Calculated properties

According to r²SCAN, β-Si<sub>3</sub>N<sub>4</sub> (+2% [0001] uniaxial strain) has an average transverse strain of -0.360 %.